According to r2SCAN, Mn2FeCo (P4/nmm) has a largest atomic moment of 3.40 μB, a magnetisation of 0.00 T, a size of the spin polarisation at Fermi level of 0.00 % and a lead of parallel spins over the best other order of -98 meV per magnetic atom. According to r2SCAN+U, Nb1 Ni1 O5 Y1 (P-1) has a largest atomic moment of 1.66 μB, a magnetisation of 0.00 T and a lead of parallel spins over the best other order of -47 meV per magnetic atom. According to r2SCAN, O6 Tc1 Te2 (P-42₁m) has a largest atomic moment of 1.41 μB, a magnetisation of 0.00 T and a lead of parallel spins over the best other order of -357 meV per magnetic atom. At the r2SCAN+rVV10 level, Au1 Co1 Cu1 Se3 (Pca2₁) (remark: the magnetic order is undecided) shows a largest atomic moment of 1.11 μB, a magnetisation of 0.09 T, a size of the spin polarisation at Fermi level of 43 % and a lead of parallel spins over the best other order of 0.0 meV per magnetic atom. At the r2SCAN+U level, Mn1 O5 Sr2 Y1 (P2₁/m) shows a largest atomic moment of 3.17 μB, a magnetisation of 0.00 T and a lead of parallel spins over the best other order of -13 meV per magnetic atom. At the r2SCAN+U level, Be1 Cu3 O5 Zn1 (Pmna) shows a largest atomic moment of 0.65 μB, a magnetisation of 0.00 T and a lead of parallel spins over the best other order of -19 meV per magnetic atom. According to r2SCAN+U, CuO (I41/acd) has a largest atomic moment of 0.64 μB, a magnetisation of 0.00 T and a lead of parallel spins over the best other order of -72.9 meV per magnetic atom. In the lab, CuO (C2/c) shows an ordered moment of 0.65 μB (for Cu). At the r2SCAN level, Fe4 V1 Zr1 (F-43m) shows a largest atomic moment of 2.48 μB, a magnetisation of 0.83 T and a size of the spin polarisation at Fermi level of 30 %. According to r2SCAN, Cr7 N1 (I4/mmm) has a largest atomic moment of 2.49 μB, a magnetisation of 0.00 T and a size of the spin polarisation at Fermi level of 0.00 %. At the r2SCAN level, C1 Ge1 Mn3 (I4/mcm) shows a largest atomic moment of 3.00 μB, a magnetisation of 0.21 T, a size of the spin polarisation at Fermi level of 30 % and a lead of parallel spins over the best other order of -64 meV per magnetic atom. At the r2SCAN level, Mo1 O4 Ta1 (I4₁md) shows a largest atomic moment of 1.53 μB, a magnetisation of 0.00 T and a lead of parallel spins over the best other order of -46 meV per magnetic atom. According to HSE06, Cr6 Lu2 N9 Sc1 (R-3) has a largest atomic moment of 2.50 μB, a magnetisation of 0.00 T and a lead of parallel spins over the best other order of -154 meV per magnetic atom.